Hf2Zr2N3 (C2/m) by r2SCAN+rVV10 -> mean atomic volume 13.4 Å³/atom
Ho2PSe (Pmmn) by r²SCAN -> density 7.99 g/cm³, energy above the convex hull of competing phases -11 meV per atom, total density of states (TDOS) at E_F 0.26 per eV per atom